DFT (PBEsol) run on In₂Y₂S (R-3m, #166), under biaxial strain of +2% in the (0001) plane finished: frequency of the lowest Γ-point optical mode (negative values denote imaginary frequencies) = 44.65 cm⁻¹
DFT (r2SCAN) run on Al₄PdNiRu₄ (Amm2, #38), uniaxial strain ε = -1.5% along [001] finished: frequency of the lowest Γ-point optical mode (negative values denote imaginary frequencies) = -46.77 cm⁻¹